Computed values

| formula | space group | case | observed | functional | remark | result |
|---|---|---|---|---|---|---|
| HfZrTi2Ta4Ge4 | Amm2 | - | - | GAM | - | N(E) within ~0.4 eV of E_F 0.527 states/eV per atom |
| Ca2FeCo3Si4 | C222, no. 21 | - | - | DFT-PBEsol | - | N(E) within ~0.4 eV of E_F 0.570 states/eV per atom; Hill-averaged shear modulus G_H 83.15 GPa; Young's modulus E in the Hill approximation 203.4 GPa; highest Γ-point phonon frequency of the simulation cell 418.8 cm-1; mixing energy relative to CaFe2Si2 and CaCo2Si2 in the I4/mmm structure -7.322 meV per atom; polycrystalline Poisson's ratio ν (Hill average) 0.223 |
| Co4Ni2Al5In | I4/mmm, no. 139 | - | - | BEEF-vdW | - | N(E) within ~0.4 eV of E_F 0.591 states/eV per atom; mixing energy relative to Co2NiAl3 and Co2NiIn3 in the P4/mmm structure 49.87 meV per atom |
| TiTa2Nb3N6 | P3m1, no. 156 | - | - | OFR2 | - | N(E) within ~0.4 eV of E_F 0.296 states/eV per atom |
| B2 CoFe | - | - | ordered moment 2.9 μB (for Fe, ordered alloy, neutron diffraction and magnetometer) | DFT-PBEsol | - | N(E) within ~0.4 eV of E_F 0.876 states/eV per atom; spin polarization near the Fermi level -64.41 %; maximum site-projected spin moment 2.725 μ_B |
| ScCo2BSi | Fmm2, no. 42 | - | - | DFT-HSE06 | - | N(E) within ~0.4 eV of E_F 0.255 states/eV per atom |
| Mg3Hg3S4Se2 | P4mm, no. 99 | - | - | BEEF-vdW | - | N(E) within ~0.4 eV of E_F 0.274 states/eV per atom |
| CrRu2Pb | R-3m, no. 166 | using the CrRu2Sn cell parameters | - | DFT (LDA) | - | N(E) within ~0.4 eV of E_F 0.653 states/eV per atom; maximum site-projected spin moment 2.180 μ_B |
| Cr2FeCoAl8 | I4/mmm, no. 139 | - | - | HISS | not the ground state | N(E) within ~0.4 eV of E_F 0.208 states/eV per atom; spin polarization near the Fermi level -68.56 %; maximum site-projected spin moment 2.529 μ_B |
| YRh | P21/m | - | - | BLYP | - | N(E) within ~0.4 eV of E_F 0.436 states/eV per atom |
| Co4In3Ge | Pmmm, no. 47 | - | - | r2SCAN+rVV10 | - | N(E) within ~0.4 eV of E_F 0.544 states/eV per atom; spin polarization near the Fermi level -24.90 %; maximum site-projected spin moment 1.042 μ_B |
| SrCu2O3 | Cmmm, no. 65 | - | - | vdW-DF-C09 | - | N(E) within ~0.4 eV of E_F 0.314 states/eV per atom |
| Ba4Au2CuAgAs4 | Imm2 | - | - | HSEsol | - | N(E) within ~0.4 eV of E_F 0.044 states/eV per atom; mixing energy relative to Ba2AuCuAs2 and Ba2AuAgAs2 in the P-6m2 structure -2.332 meV per atom |
| C4Nb5Mo3 | Cm | - | - | DFT-r2SCAN | - | N(E) within ~0.4 eV of E_F 0.417 states/eV per atom; highest Γ-point phonon frequency of the simulation cell 655.9 cm-1; mixing energy relative to CMo2 and CNb2 in the P-3m1 structure -23.49 meV per atom |
| TiSn3S6Te2 | P3m1, no. 156 | - | - | vdW-DF-cx | - | N(E) within ~0.4 eV of E_F 0.315 states/eV per atom |
| WVSi4 | P4/nmm, no. 129 | - | - | DFT (LDA) | - | N(E) within ~0.4 eV of E_F 0.305 states/eV per atom |
| Hf3ZrRu4Sb4 | P-43m | - | - | r2SCAN+SOC | - | N(E) within ~0.4 eV of E_F 1.014 states/eV per atom; mixing energy relative to HfRuSb and ZrRuSb in the F-43m structure -0.296 meV per atom |
| NiWB2 | Pm, no. 6 | - | - | DFT (LDA) | - | N(E) within ~0.4 eV of E_F 0.371 states/eV per atom; mixing energy relative to WB and NiB in the Cmcm structure 69.36 meV per atom |
| Y2PdPtAu2Ag2 | C222, no. 21 | - | - | DFT-r2SCAN | - | N(E) within ~0.4 eV of E_F 0.419 states/eV per atom; Hill-averaged shear modulus G_H 34.48 GPa; Young's modulus E in the Hill approximation 94.19 GPa; highest Γ-point phonon frequency of the simulation cell 197.3 cm-1; mixing energy relative to YPdAuAg and YPtAuAg in the I-4m2 structure 0.800 meV per atom; polycrystalline Poisson's ratio ν (Hill average) 0.366 |
| Hf6CdAg5 | Cmm2 | - | - | N12 | - | N(E) within ~0.4 eV of E_F 0.494 states/eV per atom |
| Pb6S5 | C2/m, no. 12 | +2% equibiaxial strain in (001), other strain components zero | - | WC | - | N(E) within ~0.4 eV of E_F 0.192 states/eV per atom |
| MoGeO2 | C2/m, no. 12 | - | - | DFT (LDA) | doubtful | N(E) within ~0.4 eV of E_F 0.408 states/eV per atom |
| WNi3Mg2 | P4/mmm, no. 123 | - | - | MS-B86bl | - | N(E) within ~0.4 eV of E_F 0.559 states/eV per atom |
| Ag4Au2In | Cm, no. 8 | - | - | DFT-PBEsol | - | N(E) within ~0.4 eV of E_F 0.276 states/eV per atom; Hill-averaged shear modulus G_H 29.01 GPa; Young's modulus E in the Hill approximation 80.72 GPa; highest Γ-point phonon frequency of the simulation cell 152.1 cm-1; mixing energy relative to Ag6In and Au6In in the C2/m structure -41.33 meV per atom; polycrystalline Poisson's ratio ν (Hill average) 0.392 |
| InS | Cmcm | - | - | HSE12 | - | N(E) within ~0.4 eV of E_F 0.294 states/eV per atom |
| anti-CdI2-type dititanium oxide | P-3m1, no. 164 | - | - | DFT-r2SCAN | - | N(E) within ~0.4 eV of E_F 0.360 states/eV per atom |
| MoWN | Pmmn, no. 59 | - | - | LAK | - | N(E) within ~0.4 eV of E_F 0.326 states/eV per atom |
| Al3Co4Si4 | I-43m, no. 217 | using the Mg3Co4Si4 cell parameters | - | MS-B86bl | - | N(E) within ~0.4 eV of E_F 0.419 states/eV per atom |
| In5N2PSbAs | Cm, no. 8 | - | - | rev-vdW-DF2 | - | N(E) within ~0.4 eV of E_F 0.156 states/eV per atom; mixing energy relative to In5N2PAs2 and In5N2PSb2 in the Cm structure -1.734 meV per atom |
| Ti2VRh9 | P-3m1, no. 164 | - | - | DFT (LDA) | - | N(E) within ~0.4 eV of E_F 0.821 states/eV per atom |
| Ti4Ta4SiGe3 | Amm2 | - | - | rev-vdW-DF2 | - | N(E) within ~0.4 eV of E_F 0.629 states/eV per atom |
| Ta2Nb2Fe | I4/mmm, no. 139 | - | - | DFT-HSE06 | - | N(E) within ~0.4 eV of E_F 0.759 states/eV per atom; spin polarization near the Fermi level -4.90 %; maximum site-projected spin moment 2.509 μ_B |